First-principles data

## InAg$_{8}$ (space group I4/mmm, No. 139)
PBEsol results
near-Fermi-level density of states (DOS, window half-width ≈ 0.2 eV): 0.275 states/eV per atom

## Al$_{2}$ZnY$_{3}$ (space group P$\bar{3}$m1, No. 164), (10$\bar{1}$0) surface, slab thickness = 4.4 Å
rSCAN results
theoretical band gap: 0.00 eV

## ordered PbS$_{0.6}$Se$_{0.4}$ (space group I4/mmm, No. 139)
r2SCAN results
formation energy: -0.68 eV/atom

## MgZr2N (space group R3m)
PBEsol results
lowest q = 0 optical phonon frequency ν$_{opt}$ (minus sign if imaginary): 124.4 cm⁻¹

## CuY$_{2}$Mg$_{2}$ (space group C2/c, No. 15), neutral copper antisite on the yttrium site, supercell of 30 atoms
r2SCAN results
average displacement of first-nearest-neighbor atoms away from the defect site: -0.083 Å
maximum host-atom displacement: 0.401 Å

## In$_{4}$Cu (space group C2/m, No. 12), neutral nitrogen in an interstitial position, In-rich environment, 30 atoms per supercell
PBEsol results
formation energy E$_{f}$: 1.18 eV

## Ge5Si3 (space group Pm)
r2SCAN results
unit-cell parameter a: 6.487 Å
b lattice parameter: 3.930 Å
c: 6.795 Å

## Ta$_{3}$B$_{2}$ (space group P4/mbm, No. 127)
OFR2 results
near-Fermi-level density of states (DOS, window half-width ≈ 0.4 eV): 0.283 states/eV per atom

## Nb$_{2}$TaGe$_{6}$ (space group C222, No. 21)
r2SCAN+SOC results
near-Fermi-level density of states (DOS, window half-width ≈ 0.4 eV): 0.323 states/eV per atom

## CdPb$_{2}$SeTe$_{2}$ (space group P3m1, No. 156), sulfur-on-tellurium substitution (next to 6 Pb), 1 out of 8
optPBE-vdW results
theoretical largest E$_{g}$ near the Fermi energy: 0.463 eV
theoretical energy gap between occupied and unoccupied states: 0.463 eV

## InCaSrN (space group Cmcm, No. 63), (001) surface, slab thickness = 14.8 Å
r2SCAN results
workfunction: 3.17 eV

## Nb$_{2}$TiPtS$_{8}$ (space group P3m1, No. 156), neutral platinum antisite on the sulfur site (site 5 of 8), 36-atom cell, μ$_{i}$ = μ$_{i}$(pure element)
rVV10 results
formation energy E$_{f}$: 2.14 eV

## In4SbSe3 (space group I4/mmm)
WC results
near-Fermi-level density of states (DOS, window half-width ≈ 0.4 eV): 0.335 states/eV per atom

## SrI2-type europous iodide, (010) surface, slab thickness = 14.8 Å
HSEsol results
conduction band minimum below the vacuum level: 2.98 eV

## Mg2Pd2Ga3, (001) film, about 12 Å thick (on the ordered crystal's own axes), with Al for the outermost Ga
HSE12s results
workfunction: 3.81 eV

## CuPd$_{2}$La$_{2}$ (space group Immm, No. 71), neutral lanthanum vacancy, 40-atom cell, μ$_{i}$ = μ$_{i}$(pure element)
MACE-MPA-0 (machine-learned potential) results
formation energy E$_{f}$: 1.59 eV

## InZr$_{3}$N$_{2}$ (space group P6$_{3}$/mmc, No. 194), sulfur-on-nitrogen substitution, 1 out of 12
LDA results
remark: doubtful: it includes the strain energy of another functional's geometry
substitution energy: 1.90 eV

## GaMo$_{2}$B (space group P6$_{3}$/mmc, No. 194), (11$\bar{2}$0) surface, slab thickness = 7.7 Å
vdW-DF3-opt2 results
remark: doubtful: it includes the strain energy of another functional's geometry
surface formation energy: 3.08 J m⁻²

## NiSrSO$_{2}$ (space group Cmcm, No. 63)
HSE12 results
theoretical band gap: 0.98 eV

## AgY$_{2}$Mg (space group P4/mmm, No. 123), (110) surface, slab thickness = 10.4 Å
HSE06 results
workfunction: 3.59 eV

## Pt$_{4}$BaSi$_{4}$, (100)-oriented film, with a thickness of about 13 Å, orientation given in the ordered crystal's own axes
r2SCAN results
near-Fermi-level density of states (DOS, window half-width ≈ 0.2 eV): 0.323 states/eV per atom

## Ta$_{3}$HfC$_{4}$ (space group Cmmm, No. 65), neutral tantalum antisite on the hafnium site, 32-atom cell, μ$_{i}$ = μ$_{i}$(pure element)
optB88-vdW results
remark: doubtful: it includes the strain energy of another functional's geometry
formation energy E$_{f}$: 0.92 eV

## ordered Ga$_{0.5}$Al$_{0.5}$Bi (space group R3m, No. 160)
PBEsol results
near-Fermi-level density of states (DOS, window half-width ≈ 0.4 eV): 0.113 states/eV per atom

## Sn$_{2}$Au$_{2}$PdSb$_{2}$ (space group C2/m, No. 12), (110) surface, slab thickness = 3.9 Å
HSE06 results
remark: doubtful: it includes the strain energy of another functional's geometry
surface formation energy: 0.58 J m⁻²

## Ti3Co2Au3 (space group P-62m), Cu substituting for Au, 1 in 9
PBEsol results
near-Fermi-level density of states (DOS, window half-width ≈ 0.4 eV): 0.720 states/eV per atom

## ZrV2B2 (space group I4/mmm), (100) surface, 8.5 Å film
PBEsol results
near-Fermi-level density of states (DOS, window half-width ≈ 0.2 eV): 0.797 states/eV per atom

## Al$_{2}$CrMnB$_{2}$ (space group C2/m, No. 12)
r2SCAN results
remark: doubtful: it includes the strain energy of another functional's geometry
formation energy: -0.26 eV/atom

## In$_{3}$Pd$_{2}$ (space group P$\bar{3}$m1, No. 164), yttrium-on-palladium substitution, 5.56% Y doping
r2SCAN results
unit-cell parameter a: 4.608 Å
c: 5.581 Å
average distance from the dopant site to its 11 nearest neighbors: 3.039 Å
relative change in volume per atom: 2.844 %

## Ga$_{3}$NP$_{2}$ (space group Imm2, No. 44), neutral gallium antisite on the phosphorus site, supercell of 30 atoms
DD-r2SCANH results
theoretical largest E$_{g}$ near the Fermi energy: 0.905 eV
theoretical energy gap between occupied and unoccupied states: 0.905 eV

## In$_{4}$Pd$_{3}$ (space group C2/m, No. 12)
r2SCAN results
V/N: 21.1 A^3/atom

## strontium monofluorophosphate (space group P2$_{1}$/c, No. 14), (001) surface, slab thickness = 6.9 Å
r2SCAN results
conduction band minimum below the vacuum level: 1.42 eV

## RuAl8, (100) film, about 13 Å thick ({110} on the underlying cubic axes), with Co for the outermost Al
r2SCAN results
near-Fermi-level density of states (DOS, window half-width ≈ 0.2 eV): 0.541 states/eV per atom
degree of spin polarisation around E$_{F}$: -21.72 %
largest atomic spin magnetic moment: 1.990 μ_B